compound, symmetry, case, functional, remark, volume per atom [Å3/atom]
TaWCr2P4, "Amm2, orthorhombic", under 6 GPa, SevenNet-0 (machine-learned potential), doubtful: it relaxed to a cell whose proportions differ from the given one's by over 8%, 13.3